Computed values

a-In-Zn-O (cation ratio In:Zn = 2:1), In atom (bonded to 5 O; 3.56 Å from the defect) at an O vacancy holding one H (charge -1; as H on metal; the missing O was bonded to 2 In and 2 Zn; nearest metals Zn at 1.8 Å, In at 1.8 Å, Zn at 2.3 Å, In at 2.3 Å and Zn at 3.3 Å)
functional: r2SCAN meta-GGA
remark: such values missed their lab check, which had only other elements; a learned potential made the glass; the structure isn't a minimum in HSE06; it may ionize in a larger cell; metals trap two of the electrons, and in HSE06 such forms are almost never as stable as charge +1
quadrupole coupling C_Q of ¹¹⁵In: 212 MHz
field-gradient asymmetry η: 0.55

a-In-Zn-O (cation ratio In:Zn = 5:1), In atom (bonded to 6 O at 2.07 to 2.58 Å), quenched, defect-free, sample ID 4
functional: HSE06 on r²SCAN geometries
remark: such values missed their lab check, which had only other elements; a learned potential made the glass
quadrupole coupling C_Q of ¹¹⁵In: 169 MHz

amorphous In-Ga oxide (In:Ga = 2:1), In atom (bonded to 5 O at 2.06 to 2.47 Å), defect-free, quenched sample 3
functional: HSE06 on r²SCAN geometries
remark: such values missed their lab check, which had only other elements; a learned potential made the glass
quadrupole coupling C_Q of ¹¹⁵In: 358 MHz